compound & space group & system & functional & E_f(ionized donor, EF = E_CBM) [eV] \\
\hline
NaNbO3 & R3c & F on O's site & derived from HSE06+D3, and from a hydrogen-like model (on r2SCAN's band mass), and from the study of a defect (r2SCAN, against HSE06's band edges) & 1.01 \\
ZnIn2SnN4 & #82 & substitutional O impurity at the N site (O_N) & derived from HSE06, and from a hydrogen-like model (on r2SCAN+rVV10's band mass), and from the study of a defect (r2SCAN+rVV10, against HSE06's band edges) & -0.24 \\
Ag12Ti5SnS18 & #1 & substitutional Cl impurity at the S site (Cl_S) & derived from HSE06, and from the study of a defect (r2SCAN+rVV10, against HSE06's band edges, with one trapped carrier's self-interaction removed) & 0.73 \\
MgZnSn2As4 & #82 & substitutional Se impurity at the As site (Se_As) & derived from HSE06, and from a hydrogen-like model (on r2SCAN+rVV10's band mass), and from the study of a defect (r2SCAN+rVV10, against HSE06's band edges) & 1.45 \\
Ag2HfS3 & #157 & substitutional Cl impurity at the S site (Cl_S) & derived from HSE06, and from a hydrogen-like model (on r2SCAN+rVV10's band mass), and from the study of a defect (r2SCAN+rVV10, against HSE06's band edges) & 1.30 \\
Na2PbS2 & P-3 & Cl on S's site & derived from HSE06, and from a hydrogen-like model (on r2SCAN's band mass), and from the study of a defect (r2SCAN, against HSE06's band edges) & 1.37 \\
SnSeS & #156 & substitutional Cl impurity at the S site (Cl_S) & derived from HSE06, and from the study of a defect (r2SCAN+rVV10, against HSE06's band edges, with one trapped carrier's self-interaction removed) & 0.92 \\
K2SnO2 & #2 & substitutional F impurity at the O site (F_O) & derived from HSE06, and from the study of a defect (r2SCAN, against HSE06's band edges, with one trapped carrier's self-interaction removed) & 2.15 \\
Sr2C3 & #12 & substitutional N impurity at the C site (N_C) & derived from HSE06, and from a hydrogen-like model (on r2SCAN+rVV10's band mass), and from the study of a defect (r2SCAN+rVV10, against HSE06's band edges) & 0.75 \\
Ru4GeSi5 & #29 & substitutional P impurity at the Si site (P_Si) & derived from HSE06, and from a hydrogen-like model (on r2SCAN's band mass), and from the study of a defect (r2SCAN, against HSE06's band edges) & 0.89 \\
Ag2TiS3 & #143 & substitutional Cl impurity at the S site (Cl_S) & derived from HSE06, and from the study of a defect (r2SCAN+rVV10, against HSE06's band edges, with one trapped carrier's self-interaction removed) & 0.78 \\